Sc2Ge [P-3m1] / HISS / theoretical band gap: 0.00 eV
tetragonal MgPd<sub>5</sub>As [P4/mmm] / PBEsol+SOC / theoretical band gap: 0.00 eV
NaRhSSe [R3m] / MS2 / theoretical band gap: 1.20 eV
hexagonal MoVTe<sub>4</sub> [P-6m2] / PBEsol / theoretical band gap: 0.00 eV
beta-Ga<sub>2</sub>Se<sub>3</sub> [Cc], +0.8% equibiaxial strain in (001) / HSE06 / theoretical band gap: 2.08 eV; vs experiment: unstrained Ga2Se3 (β, Cc): band gap = 1.98 eV (300 K, indirect, optical absorption)
GaAlTe3 [R3c] / HSE06 / theoretical band gap: 0.00 eV
trigonal NaMgAgF<sub>6</sub> [P312], in the NaMgCuF<sub>6</sub> lattice / LDA (remark: doubtful: the cells may be in different spin or electronic states, so their differences needn't come from the stated change) / theoretical band gap: 0.00 eV
CaGeAs2O8 [C2/m] / N12-SX / theoretical band gap: 4.95 eV
cubic HfFeIrTl [F-43m] / HSE06 (remark: doubtful) / theoretical band gap: 0.42 eV
Al2N [R-3m] / r2SCAN+rVV10 / theoretical band gap: 0.00 eV
tetragonal Ir<sub>3</sub>Zn [I4/mmm] / LDA / theoretical band gap: 0.00 eV
monoclinic Zr<sub>2</sub>TaC<sub>2</sub> [C2/c] / WC / theoretical band gap: 0.00 eV